First-principles data

We ran r2SCAN meta-GGA on ZnLu2BaO5 (space group I4/mcm) and found that its volumetric mass density is 8.95 g/cm^3 and its cohesive energy per atom is 6.03 eV/atom.
When Ir2NiRe2 (space group I4/mmm) is calculated with r2SCAN meta-GGA, the volumetric mass density is 19.62 g/cm^3, the ΔE vs. competing phases is 171 meV per atom, the cohesive energy per atom is 6.88 eV/atom and the D(E_F) is 0.70 per eV per atom.
When Zr2O3S (space group P4/nmm) is calculated with DFT (PBE), the volumetric mass density is 5.80 g/cm^3, the ΔE vs. competing phases is 50 meV per atom and the cohesive energy per atom is 7.05 eV/atom.
We ran r2SCAN meta-GGA on CaAuIn (space group Pnma) and found that its volumetric mass density is 8.15 g/cm^3, its ΔE vs. competing phases is -44 meV per atom, its cohesive energy per atom is 3.40 eV/atom and its D(E_F) is 0.38 per eV per atom.